Relaxed structures from a DFT study of an ordered alloy with P on 1 of 16 Cu sites in Cu (Fm-3m); neutral Cu15P cell of symmetry Im-3m, in tension along [110]

They can include metastable forms, forms that only their symmetry keeps from distorting, and reference structures, such as a clean host or a free molecule. Many lattices were held, and may come from another functional.

The crystal with its guest (Cu15P), relaxed in r2SCAN with the lattice free:
{"group": "Im-3m", "cell": {"a": 7.16}, "sites": [["Cu", "6b", 0, 0, 0.5], ["Cu", "24h", 0, 0.2501, 0.2501], ["P", "2a", 0, 0, 0]]}

The crystal with its guest (Cu15P), relaxed in r2SCAN with its tensile strain held at 1% and its other strains free:
{"group": "Fmmm", "cell": {"a": 7.098, "b": 10.144, "c": 10.227}, "sites": [["Cu", "4b", 0, 0, 0.5], ["Cu", "8c", 0, 0.25, 0.25], ["Cu", "8h", 0, 0.2497, 0.5], ["Cu", "8i", 0, 0, 0.2508], ["Cu", "32p", 0.2499, 0.125, 0.125], ["P", "4a", 0, 0, 0]]}

The crystal with its guest (Cu15P), relaxed in r2SCAN with its tensile strain held at 2.5% and its other strains free:
{"group": "Fmmm", "cell": {"a": 7.003, "b": 10.169, "c": 10.379}, "sites": [["Cu", "4b", 0, 0, 0.5], ["Cu", "8c", 0, 0.25, 0.25], ["Cu", "8h", 0, 0.2493, 0.5], ["Cu", "8i", 0, 0, 0.2521], ["Cu", "32p", 0.2493, 0.1248, 0.1249], ["P", "4a", 0, 0, 0]]}

The crystal with its guest (Cu15P), relaxed in r2SCAN with its tensile strain held at 5% and its other strains free:
{"group": "Fmmm", "cell": {"a": 6.831, "b": 10.223, "c": 10.632}, "sites": [["Cu", "4b", 0, 0, 0.5], ["Cu", "8c", 0, 0.25, 0.25], ["Cu", "8h", 0, 0.2486, 0.5], ["Cu", "8i", 0, 0, 0.2541], ["Cu", "32p", 0.2482, 0.1246, 0.1247], ["P", "4a", 0, 0, 0]]}

The crystal with its guest (Cu15P), relaxed in r2SCAN with its tensile strain held at 6.25% and its other strains free:
{"group": "Fmmm", "cell": {"a": 6.735, "b": 10.262, "c": 10.758}, "sites": [["Cu", "4b", 0, 0, 0.5], ["Cu", "8c", 0, 0.25, 0.25], ["Cu", "8h", 0, 0.2481, 0.5], ["Cu", "8i", 0, 0, 0.2548], ["Cu", "32p", 0.2476, 0.1245, 0.1245], ["P", "4a", 0, 0, 0]]}

The crystal with its guest (Cu15P), relaxed in r2SCAN with its tensile strain held at 10% and its other strains free:
{"group": "Fmmm", "cell": {"a": 6.407, "b": 10.43, "c": 11.138}, "sites": [["Cu", "4b", 0, 0, 0.5], ["Cu", "8c", 0, 0.25, 0.25], ["Cu", "8h", 0, 0.246, 0.5], ["Cu", "8i", 0, 0, 0.2568], ["Cu", "32p", 0.245, 0.1241, 0.124], ["P", "4a", 0, 0, 0]]}

The crystal with its guest (Cu15P), relaxed in r2SCAN with its tensile strain held at 8.75% and its other strains free:
{"group": "Fmmm", "cell": {"a": 6.531, "b": 10.354, "c": 11.012}, "sites": [["Cu", "4b", 0, 0, 0.5], ["Cu", "8c", 0, 0.25, 0.25], ["Cu", "8h", 0, 0.247, 0.5], ["Cu", "8i", 0, 0, 0.2562], ["Cu", "32p", 0.2461, 0.1242, 0.1242], ["P", "4a", 0, 0, 0]]}

The crystal with its guest (Cu15P), relaxed in r2SCAN with its tensile strain held at 7.5% and its other strains free:
{"group": "Fmmm", "cell": {"a": 6.636, "b": 10.304, "c": 10.885}, "sites": [["Cu", "4b", 0, 0, 0.5], ["Cu", "8c", 0, 0.25, 0.25], ["Cu", "8h", 0, 0.2475, 0.5], ["Cu", "8i", 0, 0, 0.2556], ["Cu", "32p", 0.2468, 0.1243, 0.1244], ["P", "4a", 0, 0, 0]]}

The crystal with its guest (Cu15P), relaxed in PBEsol with the lattice free:
{"group": "Im-3m", "cell": {"a": 7.136}, "sites": [["Cu", "6b", 0, 0, 0.5], ["Cu", "24h", 0, 0.2498, 0.2498], ["P", "2a", 0, 0, 0]]}

The crystal with its guest (Cu15P), relaxed in PBEsol with its tensile strain held at 1% and its other strains free:
{"group": "Fmmm", "cell": {"a": 7.075, "b": 10.106, "c": 10.192}, "sites": [["Cu", "4b", 0, 0, 0.5], ["Cu", "8c", 0, 0.25, 0.25], ["Cu", "8h", 0, 0.25, 0], ["Cu", "8i", 0, 0, 0.2506], ["Cu", "32p", 0.2496, 0.1248, 0.1249], ["P", "4a", 0, 0, 0]]}

The crystal with its guest (Cu15P), relaxed in PBEsol with its tensile strain held at 2.5% and its other strains free:
{"group": "Fmmm", "cell": {"a": 6.981, "b": 10.129, "c": 10.344}, "sites": [["Cu", "4b", 0, 0, 0.5], ["Cu", "8c", 0, 0.25, 0.25], ["Cu", "8h", 0, 0.2496, 0.5], ["Cu", "8i", 0, 0, 0.2518], ["Cu", "32p", 0.249, 0.1247, 0.1247], ["P", "4a", 0, 0, 0]]}

The crystal with its guest (Cu15P), relaxed in PBEsol with its tensile strain held at 5% and its other strains free:
{"group": "Fmmm", "cell": {"a": 6.811, "b": 10.18, "c": 10.596}, "sites": [["Cu", "4b", 0, 0, 0.5], ["Cu", "8c", 0, 0.25, 0.25], ["Cu", "8h", 0, 0.2487, 0.5], ["Cu", "8i", 0, 0, 0.2539], ["Cu", "32p", 0.2477, 0.1244, 0.1245], ["P", "4a", 0, 0, 0]]}

The crystal with its guest (Cu15P), relaxed in PBEsol with its tensile strain held at 6.25% and its other strains free:
{"group": "Fmmm", "cell": {"a": 6.718, "b": 10.216, "c": 10.722}, "sites": [["Cu", "4b", 0, 0, 0.5], ["Cu", "8c", 0, 0.25, 0.25], ["Cu", "8h", 0, 0.2481, 0.5], ["Cu", "8i", 0, 0, 0.2548], ["Cu", "32p", 0.247, 0.1243, 0.1243], ["P", "4a", 0, 0, 0]]}

The crystal with its guest (Cu15P), relaxed in PBEsol with its tensile strain held at 10% and its other strains free:
{"group": "Fmmm", "cell": {"a": 6.391, "b": 10.383, "c": 11.101}, "sites": [["Cu", "4b", 0, 0, 0.5], ["Cu", "8c", 0, 0.25, 0.25], ["Cu", "8h", 0, 0.2456, 0.5], ["Cu", "8i", 0, 0, 0.2571], ["Cu", "32p", 0.244, 0.1239, 0.1237], ["P", "4a", 0, 0, 0]]}

The crystal with its guest (Cu15P), relaxed in PBEsol with its tensile strain held at 8.75% and its other strains free:
{"group": "Fmmm", "cell": {"a": 6.512, "b": 10.31, "c": 10.974}, "sites": [["Cu", "4b", 0, 0, 0.5], ["Cu", "8c", 0, 0.25, 0.25], ["Cu", "8h", 0, 0.2466, 0.5], ["Cu", "8i", 0, 0, 0.2564], ["Cu", "32p", 0.2452, 0.124, 0.1239], ["P", "4a", 0, 0, 0]]}

The crystal with its guest (Cu15P), relaxed in PBEsol with its tensile strain held at 8.12% and its other strains free:
{"group": "Fmmm", "cell": {"a": 6.568, "b": 10.282, "c": 10.911}, "sites": [["Cu", "4b", 0, 0, 0.5], ["Cu", "8c", 0, 0.25, 0.25], ["Cu", "8h", 0, 0.2471, 0.5], ["Cu", "8i", 0, 0, 0.2561], ["Cu", "32p", 0.2457, 0.1241, 0.124], ["P", "4a", 0, 0, 0]]}

The crystal with its guest (Cu15P), relaxed in PBEsol with its tensile strain held at 7.5% and its other strains free:
{"group": "Fmmm", "cell": {"a": 6.619, "b": 10.257, "c": 10.848}, "sites": [["Cu", "4b", 0, 0, 0.5], ["Cu", "8c", 0, 0.25, 0.25], ["Cu", "8h", 0, 0.2474, 0.5], ["Cu", "8i", 0, 0, 0.2557], ["Cu", "32p", 0.2461, 0.1242, 0.1241], ["P", "4a", 0, 0, 0]]}

The crystal with its guest (Cu15P), relaxed in RPBE with the lattice free:
{"group": "Im-3m", "cell": {"a": 7.35}, "sites": [["Cu", "6b", 0, 0, 0.5], ["Cu", "24h", 0, 0.2499, 0.2499], ["P", "2a", 0, 0, 0]]}

The crystal with its guest (Cu15P), relaxed in RPBE with its tensile strain held at 1% and its other strains free:
{"group": "Fmmm", "cell": {"a": 7.279, "b": 10.411, "c": 10.499}, "sites": [["Cu", "4b", 0, 0, 0.5], ["Cu", "8c", 0, 0.25, 0.25], ["Cu", "8h", 0, 0.25, 0.5], ["Cu", "8i", 0, 0, 0.2508], ["Cu", "32p", 0.2495, 0.1248, 0.1249], ["P", "4a", 0, 0, 0]]}

The crystal with its guest (Cu15P), relaxed in RPBE with its tensile strain held at 2.5% and its other strains free:
{"group": "Fmmm", "cell": {"a": 7.191, "b": 10.434, "c": 10.655}, "sites": [["Cu", "4b", 0, 0, 0.5], ["Cu", "8c", 0, 0.25, 0.25], ["Cu", "8h", 0, 0.2494, 0.5], ["Cu", "8i", 0, 0, 0.2522], ["Cu", "32p", 0.2487, 0.1247, 0.1247], ["P", "4a", 0, 0, 0]]}

The crystal with its guest (Cu15P), relaxed in RPBE with its tensile strain held at 5% and its other strains free:
{"group": "Fmmm", "cell": {"a": 7.021, "b": 10.486, "c": 10.915}, "sites": [["Cu", "4b", 0, 0, 0.5], ["Cu", "8c", 0, 0.25, 0.25], ["Cu", "8h", 0, 0.248, 0.5], ["Cu", "8i", 0, 0, 0.2549], ["Cu", "32p", 0.247, 0.1244, 0.1244], ["P", "4a", 0, 0, 0]]}

The crystal with its guest (Cu15P), relaxed in RPBE with its tensile strain held at 10% and its other strains free:
{"group": "Fmmm", "cell": {"a": 6.583, "b": 10.703, "c": 11.434}, "sites": [["Cu", "4b", 0, 0, 0.5], ["Cu", "8c", 0, 0.25, 0.25], ["Cu", "8h", 0, 0.2442, 0.5], ["Cu", "8i", 0, 0, 0.2589], ["Cu", "32p", 0.2422, 0.1237, 0.1235], ["P", "4a", 0, 0, 0]]}

The crystal with its guest (Cu15P), relaxed in RPBE with its tensile strain held at 6.25% and its other strains free:
{"group": "Fmmm", "cell": {"a": 6.924, "b": 10.524, "c": 11.045}, "sites": [["Cu", "4b", 0, 0, 0.5], ["Cu", "8c", 0, 0.25, 0.25], ["Cu", "8h", 0, 0.2472, 0.5], ["Cu", "8i", 0, 0, 0.256], ["Cu", "32p", 0.246, 0.1242, 0.1242], ["P", "4a", 0, 0, 0]]}

The crystal with its guest (Cu15P), relaxed in RPBE with its tensile strain held at 8.75% and its other strains free:
{"group": "Fmmm", "cell": {"a": 6.713, "b": 10.624, "c": 11.305}, "sites": [["Cu", "4b", 0, 0, 0.5], ["Cu", "8c", 0, 0.25, 0.25], ["Cu", "8h", 0, 0.2454, 0.5], ["Cu", "8i", 0, 0, 0.2579], ["Cu", "32p", 0.2437, 0.1239, 0.1237], ["P", "4a", 0, 0, 0]]}

The crystal with its guest (Cu15P), relaxed in RPBE with its tensile strain held at 7.5% and its other strains free:
{"group": "Fmmm", "cell": {"a": 6.823, "b": 10.569, "c": 11.175}, "sites": [["Cu", "4b", 0, 0, 0.5], ["Cu", "8c", 0, 0.25, 0.25], ["Cu", "8h", 0, 0.2464, 0.5], ["Cu", "8i", 0, 0, 0.257], ["Cu", "32p", 0.2449, 0.1241, 0.124], ["P", "4a", 0, 0, 0]]}
